Simulation summary

## loss of chlorine from SiCl₃N(C(CH₃)(NCH₃))(CH₃)* to form SiCl₂N(C(CH₃)(NCH₃))(CH₃)* and Cl* on the Si-terminated (111) facet of CoSi₂
optB88-vdW//rev-vdW-DF2 results
remark: not checked against measurements; a lower, chelated state may have been missed
reaction energy at infinite separation of the adsorbed species: -1.47 eV

## atomic F adsorbed on W(110), with half a layer of O in threefold hollows (2×1), coverage 0.88 per nm²
RPBE results
remark: not checked against measurements
electronic adsorption energy ΔE_ads, exothermic negative: -4.39 eV
E_ads (vs. ½ F₂): -3.41 eV

## the gas-phase dissociative electron attachment e⁻ + Ni(NH2) → Ni⁻ + NH2
ωB97M-V//ωB97X-D3(BJ) results
remark: not checked against measurements; the double hybrid and the other functionals disagree
minimum energy thermochemically required for the reaction at 0 K: 1.78 eV

## aqueous-phase hydrolysis of the Ge-Si linkage by water in the GeH(GeH₃)₂-SiH₃ cluster representing SiGe, 3 further explicit waters, in pure water, direct path with no adduct
ωB97M-V/C-PCM//B3LYP-D4 results
remark: this method missed its lab check; ωB97M-V's barriers for Ge and SiGe are far above those from measured etch rates
ΔG‡(25 °C, largest rise from reactants or any earlier minimum): 218.9 kJ/mol
log10 of the Eyring rate constant per bond (s⁻¹) in pure water at 25 °C: -25.6

## bare RuAl (110) substrate, surface Ru atom (bonded to 6 Al and 4 Ru, and to C of the adsorbate; 0.1 Å above the adsorbate-free surface's top heavy atom; one of 2 alike) beside reacted Co(CO)3(NO) (split into C2CoNO3 (on Al and Ru) and CO (on Ru)), coverage 1.00 per nm²
RPBE ΔSCF on r²SCAN+rVV10 geometries results
remark: its lab check passed, but had no case like this; other products may be lower
ΔBE(Ru 3d5/2) vs. the substrate peak: 0.36 eV

## CNH₂* dissociation into NH₂* and C* on Mo(111)
harmonic transition-state theory on optB88-vdW//rev-vdW-DF2 results
remark: the same calculation in rev-vdW-DF2 missed its lab check on barriers
base-10 logarithm of the forward reaction rate constant in s⁻¹ at 200 °C: 5.1
base-10 logarithm of the forward reaction rate constant in s⁻¹ at 300 °C: 6.6
base-10 logarithm of the forward reaction rate constant in s⁻¹ at 400 °C: 7.7

## unsupported ultrathin film of alpha-phase Al₂O₃ (corundum, R3̄c) consisting of 6 cation layers parallel to (112̄0), indexed on a 4.8 × 4.8 × 13.0 Å cell, with 1 × (O added as a peroxide) on each face per 36 Å² cell
r²SCAN+rVV10 results
remark: not checked against measurements
⟨d_bond⟩ in cation layer 1 from the surface (both faces averaged): 1.868 Å
⟨d_bond⟩ in cation layer 2 from the surface (both faces averaged): 1.896 Å
⟨d_bond⟩ in cation layer 3 from the surface (both faces averaged): 1.900 Å

## AlHCl₂ on Al/Co-terminated CoAl(110)
r²SCAN+rVV10//rev-vdW-DF2 results
remark: the same calculation in rev-vdW-DF2 missed its lab check on binding energies; the slab's lower magnetic state isn't used
harmonic ΔG_ads at 200 °C, 10 Pa: -1.80 eV
harmonic ΔG_ads at 300 °C, 10 Pa: -1.55 eV
harmonic ΔG_ads at 400 °C, 10 Pa: -1.31 eV

## ionizing collision of an electron with a free Mo(O)H₂ molecule producing MoH₂ + O⁺ + 2e
B2GP-PLYP-D3(BJ)//ωB97X-D3(BJ) results
remark: not checked against measurements
minimum energy thermochemically required for the reaction at 0 K: 20.29 eV

## monoclinic HfO₂, silicon atom occupying a hafnium lattice site (Si_Hf), charge -1, spin 1/2, about C1 symmetry, nucleus: Hf with 7 O at 2.03 to 2.24 Å, 3.46 Å from the atom with the most spin
DD-PBE0 on HSE06 geometries results
remark: the isotropic part lacks core polarization
isotropic hyperfine coupling constant of ¹⁷⁷Hf: 15.5 MHz
¹⁷⁷Hf anisotropic hyperfine parameter b (A∥ = a + 2b): 0.96 MHz

## the reaction CNH2* → NH2* + C* on N/Ti-terminated TiN(100)
RPBE//rev-vdW-DF2 results
remark: not checked against measurements
reaction energy at infinite separation of the adsorbed species: 0.07 eV

## pair of neutral W and Re atoms in vacuum, lowest electronic state found, head-on collision, by centre-of-mass energy
scalar-relativistic ωB97M-V results
remark: not checked against measurements; lacks spin-orbit coupling, which matters here
apsis of the collision at 1 eV: 1.744 Å
apsis of the collision at 3 eV: 1.683 Å
apsis of the collision at 10 eV: 1.560 Å
apsis of the collision at 30 eV: 1.403 Å
apsis of the collision at 100 eV: 1.190 Å

## TiHI₃ adsorbed on Al-terminated γ-TiAl(110)
rev-vdW-DF2 results
remark: this method missed its lab check
formation energy with Ti(s), HI(g) and H₂(g) as reference states: -5.96 eV

## wurtzite AlN alloyed with Ca and V at 16.7% and 8.33% of the cation sites, respectively, stress-free, one quasi-random Al36Ca8V4N48 cell, single domain
r²SCAN+rVV10 results
remark: not checked against measurements
piezoelectric coefficient e33: 1.47 C m⁻²
piezoelectric coefficient e31: -0.47 C m⁻²
piezoelectric coefficient e15: -0.38 C m⁻²
thin-film piezoelectric stress constant e31,f (clamped): -1.10 C m⁻²

## PO* dissociation to O* + P* over the Si-terminated C54-TiSi₂(111) slab
harmonic transition-state theory on RPBE//rev-vdW-DF2 results
base-10 logarithm of the forward reaction rate constant in s⁻¹ at 200 °C: 11.1
base-10 logarithm of the forward reaction rate constant in s⁻¹ at 300 °C: 11.5
base-10 logarithm of the forward reaction rate constant in s⁻¹ at 400 °C: 11.7
log10 of the reverse rate coefficient in s⁻¹ per surface site at 300 °C, for unit coverages of the reacting species: 3.2

## Cu interstitial in hydrogenated amorphous silicon nitride (a-SiN:H, 20 at.% H), Fermi level at mid-gap
DD-PBE0 on r²SCAN geometries results
remark: not checked against measurements; the glass is a bond-switching model; the guest binds to a flaw of the glass in some cells
charge state with the lowest formation energy: 1 e

## OH⁻-induced Si–H bond rupture in SiH₂(SiH₃)-H (a molecular model of silicon) in aqueous media, 3 further explicit waters, etchant at 1 mol/L, associative path
DLPNO-CCSD(T)/CBS//B3LYP-D4 plus ωB97M-V/SMD solvation results
remark: this method missed its lab check
ΔG‡(25 °C, largest rise from reactants or any earlier minimum): 73.8 kJ/mol
log10 of the reaction rate per bond in 1/s from the Eyring equation at 25 °C with 1 M etchant: -0.1

## oxygen-vacancy–nitrogen complex near the interface of an amorphous Al₂O₃ film on amorphous InGaZnO₄, 0.6 Å into the amorphous Al2O3 from interface 1
DFT-r2SCAN results
remark: one site in one model; a lower structure may be missing; includes a wider rearrangement of the stack; not checked against measurements
passivation reaction energy at the midgap Fermi level of amorphous InGaZnO₄, chemical potential set by N₂ molecules (negative if exothermic): 3.66 eV
reaction energy of passivation by NH₃ with release of 3/2 H₂, Fermi level at midgap of amorphous InGaZnO₄ (negative = exothermic): 4.65 eV

## gas-phase dissociative ionization e⁻ + BHEt → BEt + H⁺ + 2 e⁻
CCSD(T)//ωB97X-D3(BJ) results
remark: not checked against measurements
minimum energy thermochemically required for the reaction at 0 K: 16.70 eV

## amorphous In-Zn-O with In:Zn = 1:1, O atom (neighbours Zn at 1.92 Å (which has 4 O), Zn at 1.96 Å (4 O), Zn at 2.04 Å (5 O), In at 2.21 Å (5 O)), defect-free, quenched sample 4, 1 eV broadening, energy scale calibrated to ZnO's measured peak
r²SCAN with half a core hole results
remark: not checked against measurements; a learned potential made the glass
peak absorption cross section at the oxygen K edge (1st peak out of 3): 1.06 Mb
O K-edge XAS peak cross-section (peak 2 of 3): 1.06 Mb
O K-edge XANES intensity at the top of peak 3 of 3 (as a cross section): 0.72 Mb

## further H atom added to Rh(111) with an existing H coverage of 13.9 atoms nm⁻², 1.01 nm² cell
r²SCAN+rVV10//rev-vdW-DF2 results
remark: the same calculation in rev-vdW-DF2 missed its lab check on clean surfaces; the slab's lower magnetic state isn't used
formation energy E_f with respect to gaseous H₂: -0.60 eV
adsorption energy difference from the bare surface (positive if weaker): 0.04 eV

## gaseous NFBr2⁺, doublet, cation of: dibromofluoroamine
ωB97X-D3(BJ) results
N–F separation: 1.320 Å
center–ligand internuclear distance R(N–Br): 1.791 Å
bond angle ∠(Br–N–Br): 127 °
bromine–nitrogen–fluorine angle: 116 °

## gas-phase reaction Zr(OEt)4 + H2O → Zr(OH)(OEt)3 + EtOH
transition-state theory on ωB97M-V//PBE0-D3(BJ) results
remark: not checked against measurements; the saddle lies below the separated products; the reactants first form a complex; the barrier from the reactants' complex may be much higher
log10 of the rate per molecule in s⁻¹ at a co-reactant partial pressure of 100 Pa and 200 °C: 2.7
log10 of the rate per molecule in s⁻¹ at a co-reactant partial pressure of 100 Pa and 300 °C: 2.6
log10 of the rate per molecule in s⁻¹ at a co-reactant partial pressure of 100 Pa and 400 °C: 2.5

## β-Si3N4(0001) with 6.0 NH2 and 6.0 NH per nm², after adsorbing 2.7 HCl per nm², 1.50 nm² cell
r²SCAN+rVV10 results
vacuum level shift relative to the unmodified surface, referenced to the electrostatic potential deep in the slab: 1.30 eV